Computed values

| crystal | symmetry | system | theory | remark | result |
|---|---|---|---|---|---|
| tetragonal Mo2Ca2NO5 | No. 123 | on the lattice of Sr2Mo2NO5 | PBEsol+DMFT | - | max. long-lived d moment (PM state) 0.220 μB; max. instantaneous d moment 1.672 μB; quasiparticle mass renormalization 1.256 |
| monoclinic Sn2Ba4SO7 | No. 12 | - | HSE | - | atomic volume 18.2 A^3/atom |
| hexagonal PtZr3Hf3Sb2 | No. 189 | -0.5% biaxial strain in the (11-20) plane | rMS-RPBEl | - | D(E) averaged from about 0.2 eV below to about 0.2 eV above EF 0.592 states/eV per atom |
| monoclinic In5P2Bi2Sb | No. 5 | +1.5% biaxial strain in the (001) plane, other dimensions held | r²SCAN | - | strain energy 4.698 meV per atom; average in-plane normal stress (+ tensile, − compressive) 1.506 GPa |
| orthorhombic Pt2Mg | No. 62 | - | EAM (force field) | - | atomic volume 16.1 A^3/atom |
| monoclinic ordered SrMg0.25Zn0.75Ge | No. 15 | - | GGA-PBEsol | - | atomic volume 24.4 A^3/atom |
| tetragonal AlCuMg2Te4 | No. 121 | - | PET-OMat-S (machine-learned potential) | - | c44 22.29 GPa; ν_VRH 0.317; longitudinal sound speed in the polycrystalline material 3.818 km s⁻¹; transverse acoustic velocity vT in polycrystalline form 1.978 km s⁻¹; Debye temperature ΘD from the average sound velocity 209.5 K |
| YPd5Al4 | P4/mmm | - | r2SCAN+SOC | - | atomic volume 15.5 A^3/atom |
| monoclinic Ge6SSe4Te | No. 8 | at 3 GPa | HSE | - | a-axis length 21.16 Å; b 3.902 Å; lattice constant c 6.737 Å; theoretical density 5.727 g/cm³; avg. NN distance rNN 2.599 Å; d_min(S–first shell) 2.501 Å |
| monoclinic Ni6Mn3CrNb2 | No. 12 | on the lattice of Nb2CrMn3Ru6 | DFT-LDA | - | D(E) averaged from about 0.4 eV below to about 0.4 eV above EF 1.149 states/eV per atom; spin polarisation of the electronic states near the Fermi level -20.15 %; largest local magnetic moment (spin contribution) 3.572 μB |
| hexagonal CdPbSe2 | No. 186 | -4.5% uniaxial strain along [11-20], other dimensions held | DFT-LDA | doubtful | electron effective mass 0.23 m0 |
| monoclinic Y6O3N2 | No. 12 | - | HSE | - | calculated VBM–CBM gap 0.00 eV |
| MnNi2 | C2/m | +1.5% uniaxial strain along [010] | GGA-PBEsol | - | D(E) averaged from about 0.4 eV below to about 0.4 eV above EF 1.171 states/eV per atom; largest local magnetic moment (spin contribution) 2.765 μB; strain energy 1.437 meV per atom; uniaxial normal stress (compression negative) 3.006 GPa |
| BiInSnTe4 | - | isolated sheet | HSE | doubtful: it includes the strain energy of another functional's geometry | formation energy -0.28 eV atom⁻¹ |
| monoclinic ordered KIn0.5Ga0.5Sb | No. 8 | - | HSE | - | K0 23 GPa |
| orthorhombic Nb3TiC4 | No. 25 | - | GGA-PBEsol | - | D(E) averaged from about 0.2 eV below to about 0.2 eV above EF 0.454 states/eV per atom |